{"compound": "Mo(110) with adsorbed MoOBr", "method": "r2SCAN+rVV10//rev-vdW-DF2", "remark": "the same calculation in rev-vdW-DF2 missed its lab check", "adsorption energy (negative if bound) [eV]": -6.11, "formation energy (against Mo(s), HBr(g), H2O(g) and H2(g)) [eV]": -2.92}
{"compound": "the gas-phase dissociation POCl⁺ → PO + Cl⁺", "method": "ωB97M-V//ωB97X-D3(BJ)", "remark": "not checked against measurements", "dissociation energy at 0 K [eV]": 5.77}